DFT results

With PBEsol, we obtain for a neutral Te-on-Ge antisite defect (site 1 of 2) in ordered Sn0.5Ge0.5Te [Pm] (supercell size: 24 atoms) a theoretical energy of the lowest unoccupied state relative to the highest occupied state of 0.000 eV.